zinc-blende GaBi, +1.6% uniaxial strain along [001], other dimensions held
functional: WC
remark: doubtful: the k-mesh, or the interpolation on it, may be too coarse
mean density of states in a window of roughly ±0.2 eV centred on EF: 0.124 states/eV per atom